compound  space group  system  functional  remark  result
orthorhombic Ta₃B₄  Immm  (100)-oriented single crystal, current in the (100) plane at 90° to [010], completely diffuse boundary scattering at the surfaces  r2SCAN + a Boltzmann size-effect model  not checked against measurements; its bulk resistivity comes from a calculation that missed its lab check  resistivity of a 5 nm wide square wire at 295 K 35.5 μΩ·cm; resistivity of a 10 nm wide square wire at 295 K 23.3 μΩ·cm; resistivity of a 20 nm wide square wire at 295 K 17.1 μΩ·cm
CoPtO2  R-3m  averaged over orientations, single crystal with fully diffuse surfaces  PBEsol + a Boltzmann size-effect model  not checked against measurements; its bulk resistivity comes from a calculation that missed its lab check; may not be converged  resistivity of a 5 nm wide square wire at 295 K 9520 μΩ·cm; resistivity of a 10 nm wide square wire at 295 K 5410 μΩ·cm; resistivity of a 20 nm wide square wire at 295 K 3230 μΩ·cm; resistivity of a 50 nm wide square wire at 295 K 1810 μΩ·cm
orthorhombic HfAu₃  Pmmn  orientation-averaged, single crystal, fully diffuse surfaces, a < b  PBEsol + a Boltzmann size-effect model  not checked against measurements; its bulk resistivity comes from a calculation that missed its lab check  resistivity of a 5 nm wide square wire at 295 K 55.0 μΩ·cm; resistivity of a 10 nm wide square wire at 295 K 38.1 μΩ·cm; resistivity of a 20 nm wide square wire at 295 K 29.7 μΩ·cm; resistivity of a 50 nm wide square wire at 295 K 24.9 μΩ·cm
tetragonal LaCu₂Si₂  I4/mmm  (110)-oriented single crystal, current in the (110) plane at 90° to [11̄1], completely diffuse boundary scattering at the surfaces  r2SCAN + a Boltzmann size-effect model  not checked against measurements; its bulk resistivity comes from a calculation that missed its lab check  resistivity of a 5 nm wide square wire at 295 K 43.8 μΩ·cm; resistivity of a 10 nm wide square wire at 295 K 28.2 μΩ·cm; resistivity of a 20 nm wide square wire at 295 K 20.2 μΩ·cm